Crystal; Symmetry; Case; Method; Remark; Result
ordered In0.5Al1.5NP; Pm; -; hybrid DFT (HSE06); -; "calculated widest gap near the Fermi level 0.782 eV; calculated gap between filled and empty levels 0.782 eV"
Ba5Bi2O2; P4/mmm; neutral H interstitial, 36-atom cell; hybrid DFT (HSE06); doubtful; calculated widest gap near the Fermi level 0.664 eV